Computed values

According to r2SCAN meta-GGA, GaNb3(PO4)6 (space group R3) has a mean Bader charge on gallium atoms of 2.20 e, a mean Bader charge on niobium atoms of 3.04 e, a mean Bader charge on phosphorus atoms of 3.92 e and a mean Bader charge on oxygen atoms of -1.45 e.
At the r2SCAN meta-GGA level, sodium ditungstate (space group Cmce) shows a mean Bader charge on sodium atoms of 0.90 e, a mean Bader charge on tungsten atoms of 3.00 e and a mean Bader charge on oxygen atoms of -1.12 e.
According to r2SCAN+rVV10, Ra2NBr (space group R-3m) has a mean Bader charge on radium atoms of 1.38 e, a mean Bader charge on nitrogen atoms of -1.91 e and a mean Bader charge on bromine atoms of -0.84 e.
According to r2SCAN meta-GGA, Y4AgGa12 (space group Im-3m) has a mean Bader charge on yttrium atoms of 1.57 e, a mean Bader charge on silver atoms of -0.55 e and a mean Bader charge on gallium atoms of -0.48 e.